First-principles data

At the DFT (PBE) level, SrYb2F6 [#164] shows a density of 6.49 g/cm³, an energy above competing phases of 4 meV/atom, a cohesive energy of 5.07 eV/atom and a states at Fermi level of 0.47 per eV per atom. According to HSE06 hybrid DFT, Na2PdS2 [#36] has a formation energy of -0.98 eV/atom.